Calculated properties

formula & space group & system & method & result \\
\hline
Al3SbAs2 & I-4m2, No. 119 & - & PET-OMat-S (machine-learned potential) & volume per atom 26 Å^3/atom \\
Mg3ZnO2S2 & C2, No. 5 & - & DFT-HSE06 & calculated E_gap 3.5 eV \\
MgMo2Rh3 & P4/mmm & - & DFT-r2SCAN & volume per atom 15 Å^3/atom \\
MgZnS2 & I-42d, No. 122 & +2% strain applied along the [110] axis & DFT-HSE06 & volume per atom 21 Å^3/atom \\